Task: estimate the HSE06 (relaxed in HSE06) + transition-state theory with r2SCAN prefactors result for an O vacancy filled by one H in amorphous In-Ga-Zn oxide, In:Ga:Zn atomic ratio 1:3:6 (mean value over the sites) (remark: a learned potential made the glass; not checked against measurements).
Answer: log10 of the lowest-barrier hop's rate per second (charge +1, H moves among the metals, at 100 °C) -7.0, log10 of the lowest-barrier hop's rate per second (charge +1, H moves among the metals, at 250 °C) -1.3 and log10 of the lowest-barrier hop's rate per second (charge +1, H moves among the metals, at 400 °C) 1.9

Q: What does HSE06 (relaxed in HSE06) + transition-state theory with r2SCAN prefactors give for oxygen vacancy in 2:1:3 amorphous In-Ga-Zn oxide (In:Ga:Zn cation ratio) (mean value over the sites) (remark: a learned potential made the glass; not checked against measurements)?
A: The log10 of the lowest-barrier hop's rate per second (charge +2, the vacancy moves, at 100 °C) is 5.5, the log10 of the lowest-barrier hop's rate per second (charge +2, the vacancy moves, at 250 °C) is 7.7 and the log10 of the lowest-barrier hop's rate per second (charge +2, the vacancy moves, at 400 °C) is 8.8.

Task: estimate the HSE06 (relaxed in HSE06) + transition-state theory with r2SCAN prefactors result for H_O in a-InGaO (In:Ga = 3:1) (mean value over the sites) (remark: a learned potential made the glass; not checked against measurements; in r2SCAN it would probably ionise first at some sites).
Answer: log10 of the lowest-barrier hop's rate per second (charge +1, H moves among the metals, at 100 °C) -8.6, log10 of the lowest-barrier hop's rate per second (charge +1, H moves among the metals, at 250 °C) -2.4 and log10 of the lowest-barrier hop's rate per second (charge +1, H moves among the metals, at 400 °C) 1.1

Q: What does HSE06 (relaxed in HSE06) + transition-state theory with r2SCAN prefactors give for an interstitial H2 molecule in amorphous In-Ga-Zn oxide (In:Ga:Zn = 3:2:1) (mean over sites beside voids) (remark: a learned potential made the glass; not checked against measurements)?
A: The log10 of the lowest-barrier hop's rate per second (charge 0, from H2 to one H on metal and a hydroxyl, at 100 °C) is 5.4, the log10 of the lowest-barrier hop's rate per second (charge 0, from H2 to one H on metal and a hydroxyl, at 250 °C) is 7.3 and the log10 of the lowest-barrier hop's rate per second (charge 0, from H2 to one H on metal and a hydroxyl, at 400 °C) is 8.4.